GdYAg2Se4 (Cmm2) was studied in r2SCAN shifted to the HSE06 gap, where its static refractive index n(0) equals 2.74, its electronic dielectric constant equals 7.50, its n(589 nm) equals 3.07, its optical birefringence (λ → ∞) equals 0.088, its Δn at 589 nm equals 0.068 and its photon energy hν at the 1 per micron onset of direct absorption equals 2.34 eV.
Within r2SCAN shifted to the HSE06 gap, LaZnInS3 (Pnma, no. 62) is found to have a static refractive index n(0) of 2.71, an electronic dielectric constant of 7.35, a n(589 nm) of 3.05, an optical birefringence (λ → ∞) of 0.085, a Δn at 589 nm of 0.264 and a photon energy hν at the 1 per micron onset of direct absorption of 2.17 eV.